First-principles data

formula	symmetry	theory	volume [Å³/atom]
MnScF6	C2/c	r2SCAN+U	18.7
cubic CaLu₃Au₄	Im-3m, cubic	r2SCAN	21.8